First-principles data

Calculations on GaSc3O6 in R3, No. 146 (+1% biaxial strain in the (0001) plane, other dimensions held) with DFT (PBEsol) yield an energy relative to the unstrained cell of 2.991 meV/atom and a mean in-plane stress, positive in tension of 4.698 GPa.

With PET-OMat-S (machine-learned potential), we obtain for WMo3 in C2/m, No. 12 a volume of 15.9 Å³ per atom.

Calculations on SnGe2C in P-6m2, No. 187 with r2SCAN meta-GGA yield a volume of 19.5 Å³ per atom.

Calculations on LiAgF4 in P21/c, No. 14 with DFT (PBEsol) (remark: doubtful) yield an electron effective mass of 3.40 electron masses.